HSE06 on r2SCAN geometries run on GaSb (F-43m) with a substitutional tellurium concentration of 1.1×10²¹ cm⁻³ (6.25% of the antimony sublattice), without spin-orbit coupling, r2SCAN+rVV10 cell size and shape kept as before doping, periodically spaced neutral dopants (remark: not checked against measurements) finished: EV(doped) − EV(undoped) with the host cores aligned = -0.111 eV, spectral weight retained by the valence band edge = 98 %, Te contribution to the valence band maximum = 3.4 %, doping-induced conduction band edge shift (aligned at the host cores) = -0.157 eV, unfolded spectral weight of the conduction band minimum = 97 %, projection of the CBM state onto Te = 3.3 %
r²SCAN run on heavily doped AlSb (F-43m) with 1.56% substitution of Al by Si ([Si] = 2.7×10²⁰ cm⁻³), without spin-orbit coupling, r2SCAN+rVV10 cell size and shape kept as before doping, periodically spaced neutral dopants (remark: not checked against measurements) finished: EV(doped) − EV(undoped) with the host cores aligned = -0.011 eV, spectral weight retained by the valence band edge = 100 %, Si contribution to the valence band maximum = 0.1 %
r²SCAN run on SnO2 (tetragonal, P42/mnm) with 4.17% Se occupancy of the Sn site (1.1×10²¹ cm⁻³), periodically doped with neutral impurities, r2SCAN cell parameters from before doping, excluding SOC (remark: not checked against measurements) finished: EV(doped) − EV(undoped) with the host cores aligned = 0.005 eV, spectral weight retained by the valence band edge = 100 %, Se contribution to the valence band maximum = 0.0 %
TASK on r2SCAN geometries run on heavily doped AlAs (F-43m) with 3.12% substitution of As by Te ([Te] = 6.8×10²⁰ cm⁻³), periodically doped with neutral impurities, r2SCAN cell parameters from before doping, excluding SOC (remark: not checked against measurements) finished: EV(doped) − EV(undoped) with the host cores aligned = -0.051 eV, spectral weight retained by the valence band edge = 100 %, Te contribution to the valence band maximum = 2.6 %, doping-induced conduction band edge shift (aligned at the host cores) = -0.093 eV, unfolded spectral weight of the conduction band minimum = 100 %, projection of the CBM state onto Te = 2.8 %